Relaxed structures from a DFT study of a Ge vacancy near the interface of SiO2 on Si0.75Ge0.25(110) strained to Si

They can include metastable forms and reference structures, such as a clean host or a free molecule. Learned potentials proposed many of the starting structures, and made any amorphous part.

A periodic cell (Ge47H12O146Si256, charge +1, net moment 1 μB), relaxed in HSE06:
461
Lattice="10.8886 11.5491 0 -10.8886 11.5491 0 -0.1192 0.8476 31.2664" pbc="T T T"
Si 1.512 4.096 0.549
Si -2.92 6.081 0.644
Si -9.385 11.872 0.643
Si 1.502 11.87 0.645
Si -2.944 13.718 0.64
Si 1.511 15.644 0.555
Si -2.916 17.634 0.633
Si 2.864 6.041 0.676
Si 1.468 7.904 0.669
Si -8.153 9.884 0.727
Si 2.732 9.881 0.726
Si 7.937 13.715 0.655
Si 2.865 17.587 0.686
Si 1.475 19.452 0.668
Si -2.823 9.942 0.816
Si 8.065 9.94 0.811
Si -7.982 13.755 0.783
Si 2.903 13.754 0.795
Si -4.193 15.689 0.842
Si -4.175 8.036 0.856
Si 6.713 8.035 0.851
Si -4.256 11.778 0.854
Si 6.63 11.773 0.869
Si 6.69 15.687 0.857
Si 0.009 0.303 2.519
Si -1.385 2.203 2.469
Si 0.024 4.121 2.46
Si -1.389 6.022 2.475
Si 0.006 11.852 2.521
Si -1.385 13.752 2.465
Si 0.023 15.672 2.464
Si -1.387 17.574 2.467
Ge 0.017 7.952 2.586
Si -1.347 9.927 2.628
Ge 0.021 19.502 2.581
Si -1.343 21.475 2.617
Si 4.035 6.044 2.707
Si -6.888 9.905 2.71
Si 3.996 9.903 2.708
Si 4.035 17.594 2.721
Ge -5.487 7.993 2.812
Ge 5.399 7.992 2.804
Si -5.531 11.797 2.791
Si 5.349 11.796 2.797
Si -6.828 13.73 2.792
Si 4.055 13.73 2.804
Ge -5.473 15.673 2.817
Ge 5.412 15.673 2.832
Si 1.294 4.157 4.488
Si -2.675 6.039 4.505
Si -9.642 11.815 4.548
Si -2.718 13.74 4.468
Si 8.168 13.74 4.47
Si 1.292 15.71 4.494
Si -2.676 17.592 4.496
Si 2.675 6.043 4.593
Si 1.307 7.938 4.621
Ge -8.233 9.9 4.65
Ge -2.692 9.902 4.617
Ge 2.65 9.898 4.645
Ge 8.195 9.903 4.601
Si -4.092 11.836 4.624
Si 1.243 11.814 4.551
Si 6.794 11.836 4.622
Ge -8.267 13.745 4.647
Si 2.677 17.594 4.61
Si 1.31 19.491 4.618
Si -4.05 7.94 4.686
Si 6.836 7.942 4.675
Ge 2.615 13.747 4.656
Si -4.017 15.677 4.662
Si 6.87 15.677 4.676
Si -0.025 0.237 6.513
Ge -1.411 2.16 6.479
Ge -0.004 4.138 6.497
Si 4.095 6.036 6.483
Si -1.375 6.079 6.473
Si -0.025 11.786 6.518
Ge -1.408 13.71 6.479
Si -5.406 15.687 6.55
Ge -0.009 15.697 6.5
Si -1.378 17.636 6.463
Si 4.093 17.588 6.509
Si -5.441 7.965 6.581
Si -0.015 7.971 6.563
Si 5.442 7.966 6.568
Si -6.789 9.893 6.572
Si -1.361 9.881 6.598
Si 4.093 9.893 6.564
Si -5.413 11.798 6.569
Si 5.467 11.801 6.561
Ge -6.796 13.747 6.589
Ge 4.086 13.752 6.597
Si 5.479 15.69 6.565
Si -0.012 19.525 6.555
Si -1.362 21.433 6.578
Ge 2.73 6.039 8.445
Ge -2.753 6.055 8.427
Ge -2.754 17.606 8.416
Si 1.358 4.088 8.48
Si -4.125 8 8.535
Si 1.354 7.986 8.487
Si 6.761 8.003 8.516
Si -8.129 9.866 8.508
Si -2.724 9.886 8.518
Si 2.746 9.866 8.495
Si 8.157 9.892 8.489
Ge -9.526 11.807 8.472
Si -4.075 11.802 8.498
Ge 1.358 11.814 8.48
Si 6.803 11.808 8.483
Si -2.746 13.727 8.464
Si 8.135 13.731 8.463
Si -8.157 13.751 8.538
Si 2.716 13.77 8.541
Si -4.092 15.638 8.477
Si 6.787 15.644 8.498
Si 1.347 15.654 8.486
Ge 2.734 17.597 8.481
Si 1.354 19.543 8.479
Si -1.39 2.175 10.382
Si 0.002 4.067 10.402
Ge -1.326 6.049 10.401
Si 4.113 6.066 10.374
Si 0.035 8.004 10.448
Si -1.353 9.883 10.442
Si -0.031 11.815 10.443
Ge 5.411 11.806 10.432
Si -1.395 13.734 10.395
Si -0.003 15.628 10.411
Ge -5.448 15.652 10.434
Ge -1.332 17.608 10.39
Si 4.098 17.634 10.439
Si 0.032 19.566 10.428
Si -1.364 21.442 10.403
Si -0.024 23.359 10.432
Si -5.43 7.981 10.494
Si 5.445 7.977 10.467
Si -6.832 9.848 10.477
Si 4.048 9.85 10.452
Ge -5.43 11.777 10.474
Si -6.839 13.72 10.472
Si 4.03 13.752 10.472
Ge 5.443 15.677 10.472
Si 1.334 4.087 12.337
Ge 2.714 6.04 12.272
Si -9.532 11.793 12.347
Si -2.758 13.738 12.321
Si 8.136 13.732 12.306
Ge -2.706 6.065 12.407
Si 1.351 7.979 12.419
Si 6.756 7.987 12.425
Si -8.166 9.893 12.417
Si 2.703 9.892 12.382
Ge 8.177 9.891 12.378
Si -4.045 11.788 12.448
Si 1.355 11.804 12.355
Si 6.786 11.822 12.381
Si -8.197 13.721 12.379
Si 2.684 13.737 12.389
Si -4.111 15.648 12.4
Si 1.325 15.649 12.353
Si 6.813 15.647 12.431
Ge -2.74 17.596 12.377
Ge 2.687 17.612 12.354
Si 1.319 19.567 12.403
Si -4.117 7.984 12.461
Ge -2.617 9.83 12.478
Ge -1.368 2.179 14.228
Ge -1.375 13.758 14.248
Si 0.003 4.107 14.274
Si -1.287 6.052 14.341
Ge 4.052 6.088 14.294
Si 4.053 9.916 14.321
Si -5.453 11.823 14.33
Ge 0.009 11.763 14.333
Si 5.434 11.849 14.309
Si -6.825 13.723 14.284
Si 4.055 13.727 14.296
Si -5.491 15.639 14.303
Si 5.434 15.627 14.334
Si 0.015 15.688 14.298
Si -1.349 17.606 14.305
Ge 4.101 17.615 14.339
Si -0.013 19.518 14.349
Ge 0.032 23.312 14.337
Si -5.455 8.035 14.406
Si 5.433 8.021 14.381
Si -6.846 9.923 14.388
Si -1.391 21.398 14.368
Si 0.294 7.793 14.526
Si -1.213 9.716 14.498
Si 2.422 6.324 16.017
Si 1.436 4.189 16.121
Ge -2.794 6.065 16.193
Si 8.086 9.905 16.248
Si -4.106 11.813 16.248
Si 6.775 11.829 16.224
Si -8.11 13.789 16.23
Si 1.435 15.645 16.177
Si -4.175 15.664 16.22
Ge -2.813 17.613 16.187
Si -2.774 9.885 16.267
Si 2.845 10.17 16.33
Si -9.523 11.894 16.321
Si 1.274 11.887 16.349
Si 2.794 13.719 16.262
Ge -2.708 13.758 16.259
Ge 8.215 13.75 16.254
Si 6.755 15.644 16.259
Si 2.73 17.58 16.277
Si -4.191 8.018 16.399
Si 6.682 8.031 16.384
Si -8.172 9.954 16.368
Ge 1.314 19.536 16.362
Si 3.804 6.131 18.017
Si 0.185 4.212 18.061
Si -1.382 5.94 18.065
Si -5.557 15.763 18.115
Si 0.164 15.762 18.099
Si -1.381 17.523 18.053
Si -1.213 2.332 18.164
Si -1.51 10.001 18.207
Si -5.43 11.824 18.199
Si 5.458 11.828 18.16
Si 4.115 13.75 18.207
Si -6.778 13.767 18.173
Si -1.294 13.932 18.201
Si 5.46 15.668 18.227
Si 4.041 17.544 18.213
Si -0.223 19.545 18.242
Si -1.471 21.54 18.156
Si -0.02 23.378 18.242
Si 5.233 7.955 18.333
Si -0.087 11.855 18.311
Si -5.604 7.963 18.373
Si -0.328 7.99 18.429
Si -6.885 10.002 18.37
Si 3.967 9.992 18.376
H -7.7 13.739 19.345
O -2.404 14.397 19.331
O -2.306 5.483 19.354
O 2.969 6.055 19.427
H 3.2 13.725 19.383
O 8.64 14.292 19.375
O -2.304 17.128 19.362
O 1 4.344 19.502
O 8.533 10.14 19.54
O 6.393 11.688 19.497
O -4.491 11.773 19.549
O -4.608 15.871 19.469
O 1.035 15.902 19.502
O -2.4 10.163 19.581
O -10.026 11.602 19.608
O 6.389 15.624 19.59
O 3.113 17.514 19.565
O -7.756 10.306 19.745
O 3.113 10.356 19.729
O 0.82 11.608 19.655
O -4.806 7.702 19.806
O 5.982 7.654 19.78
Si -2.923 4.106 19.939
Si -3.045 15.785 19.888
Si 1.881 5.368 20.404
Si 7.407 10.855 20.441
Si 1.911 16.899 20.44
Si -3.509 10.901 20.486
Si 0.282 19.495 20.525
Si -9.111 10.673 20.57
Si 1.766 10.685 20.594
Si 0.251 7.948 20.677
O 1.139 9.264 21.006
O 1.021 18.124 20.992
O 1.088 20.823 20.973
O 0.998 6.551 21.057
O 6.638 9.69 21.248
H -1.034 19.532 21.184
Si -4.791 8.211 21.338
Si 6.064 8.182 21.309
O -4.278 9.744 21.306
O -2.615 4.107 21.495
H -0.964 8.043 21.499
O -2.842 11.925 21.535
O 8.029 11.908 21.488
O -2.801 15.741 21.459
O 2.578 4.558 21.597
O 2.49 16.084 21.691
O -8.933 11.48 21.942
O -6.264 8.221 22.017
O 4.598 8.248 22
O 1.967 11.497 21.956
O -3.893 7.239 22.289
O -3.937 18.765 22.274
O -7.844 13.684 22.553
O 3.087 13.677 22.593
O -5.932 15.509 22.568
O 4.942 15.547 22.585
Si -7.532 15.259 22.707
Si 3.349 15.261 22.755
Si -2.239 16.153 22.899
Si -2.172 4.593 22.95
O -1.72 6.152 23.012
Si -3.201 12.375 23.046
Si 7.672 12.388 22.993
O 6.582 13.568 23.012
O -1.747 17.702 22.975
O -4.285 13.557 23.07
Si -8.821 12.545 23.15
Si 2.072 12.562 23.167
O -1.003 15.228 23.339
O -0.933 3.713 23.461
Si -2.791 7.274 23.495
Si -2.811 18.827 23.464
O 0.685 1.677 23.641
Si -6.442 8.344 23.624
Si 4.431 8.365 23.609
O 0.69 13.273 23.612
Si -4.824 14.964 23.626
Si 6.069 14.971 23.609
O -2.488 20.419 23.617
O -2.466 8.863 23.678
O -3.531 4.376 23.819
O -3.885 11.145 23.797
O 6.995 11.158 23.754
O -1.856 12.785 23.808
O 9.013 12.822 23.75
O -3.548 15.935 23.842
O -7.659 9.314 23.991
O 3.218 9.337 23.986
Si -0.706 13.853 24.148
Si -0.7 2.281 24.18
O 2.923 4.087 24.23
O 4.077 6.899 24.209
O 5.823 8.915 24.236
O 4.094 18.427 24.228
O -5.054 8.898 24.26
O 2.93 15.621 24.284
Si -3.657 9.7 24.433
Si 7.224 9.713 24.389
O -8.195 11.805 24.449
O 2.659 11.815 24.478
O 0.791 10.09 24.841
O 0.809 21.647 24.831
H 0.376 9.23 24.894
H 0.391 20.788 24.887
Si -8.484 10.297 24.976
Si 2.385 10.3 24.986
O -3.049 18.423 25.034
O -3.061 6.843 25.053
O -5.585 14.836 25.054
O 5.332 14.831 25.05
Si -7.035 15.374 25.54
Si 3.891 15.363 25.572
Si 3.58 6.723 25.744
O -0.772 14.151 25.744
O -0.797 2.524 25.785
Si 3.598 18.259 25.764
O 1.981 6.984 25.858
O 7.606 9.936 25.94
O 1.996 18.508 25.871
O -3.29 9.925 25.986
O -0.609 7.161 26.145
O -0.598 18.732 26.142
O -1.821 4.883 26.34
O 3.967 5.255 26.292
Si -2.084 6.476 26.295
O -1.822 16.467 26.336
O 4.004 16.796 26.32
Si -2.08 18.058 26.283
O 2.876 10.05 26.513
O -8.004 10.053 26.508
H -4.206 12.263 26.488
H 6.688 12.266 26.47
O 3.257 14.248 26.532
O -7.689 14.266 26.496
O -6.531 7.859 26.591
O 4.353 7.859 26.579
Si 0.794 7.05 26.949
Si -1.421 15.025 26.942
Si -1.429 3.442 26.959
Si -4.109 10.899 27.006
Si 6.787 10.897 26.974
Si 0.803 18.605 26.952
O -5.567 10.278 27.202
O 5.328 10.275 27.167
Si -6.811 9.289 27.293
Si 4.082 9.29 27.281
O -2.762 7.035 27.645
O -2.743 14.376 27.627
O 8.133 14.361 27.649
O -2.767 18.614 27.631
O -9.501 12.864 27.826
O 1.384 12.871 27.824
O 0.88 5.78 27.912
O 1.002 8.322 27.905
Si -8.237 13.854 27.945
O 0.872 17.347 27.931
O 1.019 19.884 27.897
Si 2.655 13.85 27.962
O -0.399 3.598 28.199
O -0.396 15.161 28.188
O 7.504 10.882 28.419
O -3.394 10.901 28.452
O -1.008 12.043 28.58
O 9.883 12.038 28.576
O 2.18 3.648 28.721
O -1.2 9.445 28.739
O 2.18 15.203 28.718
O -1.189 20.99 28.738
Si 0.797 4.473 28.829
O 3.878 8.906 28.843
O -7.113 13.081 28.816
Si 0.797 16.029 28.833
O -7.023 8.898 28.853
O 3.752 13.064 28.856
O -3.481 16.523 28.935
O -3.507 4.962 28.952
Si -3.465 6.558 29.01
Si -10.336 12.133 28.992
Si 0.552 12.134 28.99
Si -3.411 14.927 28.999
Si 7.462 14.916 29.015
Si -3.459 18.12 28.997
O -4.968 7.153 29.097
Si 0.362 9.198 29.082
Si -1.948 10.831 29.113
Si 8.942 10.823 29.1
O -4.932 14.42 29.098
O 5.942 14.402 29.106
O -4.968 18.699 29.09
Si 0.373 20.747 29.081
O 1.121 10.626 29.153
O 1.127 22.177 29.162
Si -6.122 7.998 29.86
Si 4.769 8 29.851
Si -6.073 13.642 29.916
Si 4.806 13.631 29.938
O -2.575 6.989 30.307
O -2.561 14.484 30.318
O 8.316 14.477 30.333
O -2.573 18.554 30.296
O 0.555 4.86 30.381
O -10.217 12.882 30.422
O 0.676 12.882 30.421
O 0.555 16.402 30.388
O 0.488 8.528 30.543
O 0.5 20.071 30.539
O 3.774 6.999 30.648
O -2.037 10.918 30.717
O 8.833 10.917 30.701
O 3.78 18.541 30.661
O -5.368 12.481 30.791
O 5.516 12.471 30.808
O -5.376 8.998 30.882
O 5.517 8.997 30.874
H 3.563 10.748 30.859
H -7.319 10.756 30.862
O -6.894 14.611 30.917
O 3.997 14.611 30.936
H -5.294 16.58 30.999
H 5.588 16.577 31.015

A periodic cell (Ge47H12O146Si256), relaxed in HSE06:
461
Lattice="10.8886 11.5491 0 -10.8886 11.5491 0 -0.1192 0.8476 31.2664" pbc="T T T"
Si 1.524 15.64 0.549
Si 1.498 4.087 0.568
Si -2.92 6.09 0.622
Si 1.517 11.879 0.628
Si 2.846 6.036 0.686
Si 1.466 7.915 0.654
Si -8.166 9.88 0.73
Si 2.737 9.886 0.736
Si -9.396 11.869 0.654
Si -2.959 13.724 0.668
Si 7.941 13.719 0.657
Si -2.931 17.636 0.658
Si 2.866 17.589 0.684
Si 1.466 19.446 0.658
Si -4.171 8.05 0.825
Si 8.058 9.936 0.818
Si -2.816 9.961 0.788
Si -7.993 13.752 0.805
Si 2.915 13.756 0.801
Si 6.691 15.693 0.844
Si 6.696 8.037 0.871
Si -4.264 11.78 0.875
Si 6.632 11.777 0.871
Si -4.211 15.693 0.864
Si -0.007 0.299 2.528
Si -1.398 2.201 2.482
Si 0.008 4.12 2.472
Si -1.397 6.026 2.454
Si 0.001 11.854 2.501
Si -1.393 13.755 2.477
Si 0.017 15.674 2.455
Si -1.402 17.572 2.485
Ge 0.013 7.954 2.57
Si -1.353 9.928 2.608
Ge 0.008 19.499 2.577
Si -1.361 21.471 2.633
Si 4.008 6.046 2.726
Si -6.906 9.904 2.713
Si 3.987 9.908 2.726
Si 4.03 17.599 2.717
Ge -5.491 8.001 2.784
Ge 5.38 7.991 2.823
Si -5.551 11.797 2.801
Si 5.35 11.795 2.804
Si -6.847 13.729 2.813
Si 4.058 13.73 2.809
Ge -5.498 15.677 2.834
Ge 5.408 15.677 2.817
Si 1.273 4.156 4.502
Si -2.694 6.043 4.472
Si 1.227 11.818 4.544
Si -2.737 13.743 4.477
Si 8.149 13.737 4.481
Si 1.281 15.712 4.491
Si -2.698 17.59 4.514
Si 2.654 6.043 4.617
Si 1.292 7.943 4.613
Ge -2.709 9.904 4.593
Ge 8.174 9.897 4.62
Si -9.664 11.811 4.56
Si -4.11 11.837 4.627
Si 6.777 11.833 4.641
Si 2.667 17.597 4.608
Si 1.291 19.488 4.621
Si -4.069 7.944 4.667
Si 6.81 7.938 4.7
Ge -8.252 9.897 4.654
Ge 2.636 9.902 4.662
Ge -8.29 13.743 4.663
Ge 2.604 13.747 4.653
Si -4.042 15.677 4.68
Si 6.855 15.679 4.666
Si -1.399 6.083 6.429
Si -0.054 0.231 6.522
Ge -1.437 2.155 6.493
Ge -0.037 4.139 6.502
Si 4.062 6.033 6.52
Si -0.039 7.976 6.542
Si -0.051 11.786 6.51
Ge -1.431 13.715 6.489
Ge -0.027 15.699 6.499
Si -1.404 17.633 6.482
Si 4.075 17.589 6.511
Si -5.46 7.97 6.568
Si 5.416 7.962 6.598
Si -6.814 9.893 6.576
Si -1.387 9.885 6.574
Si 4.069 9.892 6.594
Si -5.437 11.801 6.569
Si 5.446 11.797 6.582
Ge -6.825 13.747 6.608
Ge 4.062 13.75 6.604
Si -5.432 15.687 6.572
Si 5.459 15.686 6.553
Si -0.037 19.521 6.561
Si -1.391 21.426 6.6
Ge -2.782 6.052 8.364
Ge -2.777 17.605 8.444
Si 1.31 4.083 8.493
Ge 2.688 6.035 8.485
Si -4.141 8.006 8.517
Si 1.319 7.992 8.468
Si -8.167 9.864 8.509
Si -2.745 9.9 8.494
Si 2.718 9.866 8.53
Si 8.13 9.88 8.519
Ge -9.565 11.8 8.485
Si -4.103 11.813 8.494
Ge 1.321 11.808 8.479
Si 6.774 11.796 8.514
Si -2.768 13.736 8.478
Si 8.11 13.716 8.481
Si -8.205 13.754 8.546
Si 2.672 13.758 8.538
Si -4.124 15.642 8.505
Si 6.765 15.635 8.482
Si 1.319 15.656 8.492
Ge 2.707 17.598 8.482
Si 1.318 19.538 8.491
Si 6.727 7.995 8.554
Ge -1.343 6.045 10.307
Si -1.433 2.14 10.417
Si -0.045 4.046 10.417
Si 4.056 6.066 10.436
Si -0.004 8.019 10.411
Si -1.381 9.915 10.414
Ge -5.497 11.808 10.442
Si -1.416 13.744 10.412
Si -0.019 15.637 10.43
Ge 5.371 15.636 10.42
Ge -1.372 17.607 10.434
Si 4.08 17.631 10.432
Si -1.409 21.421 10.448
Si -5.464 7.991 10.468
Si 5.399 7.969 10.507
Si 4.008 9.845 10.511
Si -6.864 9.852 10.468
Si -0.036 11.835 10.465
Ge 5.379 11.79 10.468
Si -6.895 13.737 10.479
Si 3.977 13.723 10.467
Ge -5.489 15.659 10.464
Si 0.008 19.556 10.458
Si -0.051 23.332 10.458
Ge -2.855 5.997 12.182
Ge 2.637 6.032 12.342
Si 8.077 13.672 12.34
Si -2.783 13.755 12.336
Si 6.743 15.586 12.345
Si 1.29 4.06 12.357
Si -4.132 7.994 12.407
Si 1.307 8.005 12.364
Si -8.15 9.867 12.441
Ge -2.733 9.927 12.385
Ge 8.108 9.858 12.425
Si -9.536 11.761 12.364
Si 1.362 11.826 12.387
Si -4.144 11.851 12.408
Si -8.229 13.709 12.407
Si 2.714 13.755 12.441
Si -4.162 15.645 12.444
Si 1.336 15.656 12.36
Ge -2.799 17.601 12.423
Ge 2.712 17.61 12.379
Si 1.321 19.554 12.424
Si 6.654 7.97 12.502
Si 2.677 9.891 12.468
Si 6.691 11.772 12.467
Si -1.447 6.023 14.018
Ge -1.385 2.159 14.244
Si -0.136 7.916 14.193
Ge -1.357 13.773 14.242
Si -0.057 4.128 14.271
Si -5.498 11.845 14.337
Si 0.02 15.712 14.295
Si -1.366 17.614 14.323
Ge 0.012 23.281 14.337
Ge 3.93 6.043 14.402
Si -5.35 8.004 14.427
Si -6.792 9.877 14.408
Si -1.377 9.883 14.354
Si 5.309 11.749 14.412
Ge 0.055 11.809 14.384
Si -6.914 13.721 14.36
Si 4.13 13.766 14.352
Si -5.555 15.631 14.352
Si 5.565 15.654 14.358
Ge 4.172 17.608 14.354
Si -0.016 19.514 14.37
Si -1.424 21.377 14.393
Si 5.29 8.006 14.469
Si 3.827 9.848 14.558
Si 1.481 15.684 16.146
Ge -2.366 6.175 16.172
Si -4.111 11.845 16.225
Ge -2.687 13.771 16.246
Si -4.158 15.65 16.221
Si 7.042 15.745 16.23
Ge -2.841 17.629 16.2
Si 1.221 4.034 16.271
Si 2.421 5.99 16.291
Si 0.252 7.053 16.324
Si 8.045 9.875 16.275
Si -2.742 9.959 16.254
Si -9.524 11.758 16.313
Si 6.721 11.795 16.286
Si -8.225 13.698 16.327
Ge 8.236 13.668 16.296
Si 2.882 13.82 16.317
Si 2.787 17.586 16.284
Si -4.006 7.997 16.418
Si 6.618 8.017 16.422
Si -8.125 9.882 16.38
Si 1.389 12.012 16.392
Ge 1.342 19.503 16.372
Si 2.458 9.948 16.672
Si 0.589 8.724 17.823
Si 0.179 15.818 18.03
Si -1.386 17.529 18.046
Si 3.917 6.009 18.126
Si -1.31 10.187 18.076
Si -5.488 15.706 18.137
Si -1.221 2.01 18.249
Si -5.388 11.812 18.185
Si -6.769 13.737 18.209
Si 4.314 13.867 18.235
Si -1.267 14.016 18.173
Si 5.726 15.779 18.15
Si 4.145 17.527 18.198
Si -1.499 21.411 18.177
Si 0.012 23.154 18.231
Si -0.018 3.986 18.302
Si 5.459 11.814 18.272
Si -0.002 12.068 18.288
Si -0.188 19.494 18.262
Si -5.498 7.942 18.352
Si 5.182 7.97 18.391
Si -6.81 9.97 18.372
Si 3.937 10.045 18.497
O -1.429 4.8 18.709
H -7.618 13.727 19.436
H 3.421 13.974 19.426
O -2.344 14.414 19.35
O 1.067 15.923 19.424
O 6.839 15.937 19.377
O -2.298 17.139 19.366
O 1.034 4.309 19.518
O -2.172 10.165 19.499
O -4.343 11.71 19.454
O 8.624 13.975 19.483
O -4.569 15.802 19.514
O 3.208 5.803 19.588
O 8.522 10.024 19.572
O -9.962 11.464 19.584
O 6.469 11.701 19.564
O 0.887 11.767 19.648
O 3.245 17.411 19.569
Si -2.51 4.028 19.693
O 5.973 7.634 19.819
O -4.714 7.659 19.791
O -7.658 10.245 19.773
O 3.079 10.323 19.892
Si -3.003 15.786 19.905
Si 0.407 8.05 20.089
H -1.052 7.859 20.221
Si 1.906 5.355 20.404
Si -3.324 10.877 20.387
Si 1.977 16.848 20.389
Si 7.439 10.798 20.478
Si 0.359 19.45 20.538
Si -9.026 10.602 20.579
Si 1.678 10.735 20.619
O 1.065 6.697 20.708
O 0.856 9.37 20.928
O 1.133 18.09 20.97
O 1.191 20.755 21.014
O -2.143 4.428 21.19
O -4.075 9.713 21.217
H -0.939 19.475 21.232
Si -4.667 8.215 21.301
Si 6.034 8.168 21.339
O 6.615 9.674 21.294
O 8.135 11.789 21.543
O -2.748 11.941 21.461
O -2.736 15.752 21.472
O 2.457 15.971 21.642
O 2.386 4.653 21.769
O -8.885 11.466 21.926
O 4.562 8.241 22.02
O -6.138 8.289 21.987
O 1.826 11.451 22.044
O -3.794 7.25 22.278
O -3.985 18.757 22.331
O 4.934 15.474 22.422
O -7.893 13.727 22.513
O 3.083 13.594 22.606
O -6.002 15.543 22.564
Si 3.357 15.182 22.689
Si -7.605 15.299 22.743
Si -2.021 4.692 22.759
Si -3.187 12.404 22.947
O -4.295 13.577 22.946
O 6.651 13.579 22.877
Si -2.241 16.18 22.926
O -1.574 6.239 23.01
Si 7.703 12.368 22.986
O -1.768 17.735 23.013
Si -8.821 12.554 23.118
Si 2.028 12.534 23.216
O -0.917 3.717 23.399
O -3.488 4.451 23.426
Si 6.13 15.003 23.416
O -0.999 15.286 23.41
Si -2.704 7.303 23.489
Si -2.849 18.842 23.504
O 0.668 1.654 23.606
Si -6.36 8.388 23.588
Si 4.392 8.363 23.624
Si -4.853 14.959 23.564
O -2.543 20.438 23.648
O -2.393 8.892 23.691
O -3.862 11.161 23.692
O 0.685 13.309 23.672
O 6.963 11.202 23.792
O -1.881 12.842 23.764
O 9.003 12.838 23.788
O -3.586 15.938 23.815
O -7.565 9.379 23.947
O 3.146 9.297 23.996
Si -0.694 2.301 24.154
O 4.086 6.888 24.233
Si -0.726 13.881 24.169
O 3.011 15.597 24.222
O 4.118 18.476 24.17
O 2.9 4.054 24.293
O -4.979 8.913 24.263
O 5.762 8.963 24.259
Si 7.172 9.744 24.41
Si -3.598 9.751 24.395
O -8.172 11.849 24.43
O 2.622 11.789 24.527
H 0.354 9.201 24.763
H 0.506 20.753 24.761
O 0.883 21.631 24.796
O 0.752 10.055 24.925
Si -8.416 10.329 24.942
O 5.467 14.936 24.908
O -3.025 6.829 25.021
Si 2.349 10.267 25.017
O -5.584 14.776 25.006
O -3.072 18.429 25.075
Si 4.009 15.38 25.487
Si -7.001 15.338 25.557
Si 3.625 18.276 25.704
O -0.764 2.56 25.759
Si 3.613 6.692 25.771
O -0.813 14.128 25.771
O 2.018 18.507 25.839
O 2.011 6.932 25.898
O -3.239 10.038 25.939
O 7.561 9.952 25.961
O -0.589 7.126 26.142
O -0.592 18.719 26.128
O 4.066 16.815 26.237
O -1.848 4.87 26.332
O 4.037 5.225 26.299
Si -2.074 6.466 26.282
Si -2.078 18.058 26.303
H -4.312 12.304 26.443
O -1.835 16.464 26.357
O -6.509 7.864 26.55
O 2.878 10.017 26.529
O -7.93 10.089 26.474
H 6.636 12.271 26.525
O -7.632 14.241 26.537
O 3.427 14.254 26.48
O 4.372 7.836 26.608
Si -1.418 3.44 26.949
Si 0.821 18.614 26.921
Si 0.806 7.042 26.963
Si 6.759 10.899 27.016
Si -4.096 10.958 26.975
Si -1.429 15.024 26.965
O -5.492 10.229 27.238
O 5.312 10.262 27.241
Si -6.772 9.285 27.272
Si 4.074 9.262 27.311
O -2.763 7.044 27.62
O 8.156 14.342 27.651
O -2.744 14.38 27.666
O -2.74 18.617 27.663
O -9.503 12.873 27.833
O 1.461 12.894 27.759
O 0.992 8.337 27.889
Si 2.74 13.874 27.886
O 0.887 17.369 27.917
O 1.031 19.906 27.854
O 0.877 5.801 27.965
Si -8.231 13.85 27.97
O -0.389 3.605 28.188
O -0.367 15.165 28.18
O 7.506 10.881 28.445
O -3.342 11.032 28.398
O 9.883 12.034 28.589
O -0.941 12.104 28.557
O 2.236 15.236 28.608
O 2.183 3.653 28.727
O -1.187 9.514 28.723
O -1.177 20.988 28.732
Si 0.796 4.472 28.846
O -7.024 8.874 28.822
O 3.795 13.084 28.825
Si 0.842 16.032 28.793
O -3.463 4.961 28.935
O 3.848 8.868 28.868
Si 0.628 12.169 28.938
O -7.128 13.069 28.859
Si -3.457 6.558 28.989
Si -10.334 12.133 28.997
Si -3.423 14.934 29.028
Si 7.493 14.914 29.017
O -3.491 16.529 28.956
Si -3.452 18.125 29.02
O -4.971 7.128 29.081
Si 0.373 9.238 29.056
O 1.164 10.65 29.104
Si 8.949 10.814 29.113
Si -1.912 10.915 29.084
O -4.945 14.425 29.119
O 5.969 14.421 29.122
O -4.962 18.706 29.107
Si 0.388 20.746 29.058
O 1.136 22.179 29.154
Si -6.119 7.988 29.839
Si 4.762 7.982 29.874
Si -6.081 13.643 29.944
Si 4.821 13.646 29.934
O -2.573 7.004 30.285
O -2.573 14.492 30.346
O 8.34 14.479 30.339
O -2.573 18.553 30.324
O 0.54 4.831 30.401
O -10.217 12.882 30.428
O 0.764 12.912 30.373
O 0.618 16.379 30.356
O 0.49 8.573 30.521
O 0.523 20.056 30.509
O 3.783 6.969 30.675
O 8.844 10.892 30.716
O -2.039 10.995 30.688
O 3.785 18.548 30.661
O -5.362 9.003 30.84
O -5.372 12.481 30.81
O 5.516 12.482 30.81
O 5.497 8.993 30.894
H -7.33 10.752 30.866
H 3.577 10.755 30.876
O -6.9 14.614 30.943
O 3.991 14.619 30.921
H -5.303 16.577 31.013
H 5.595 16.574 30.996
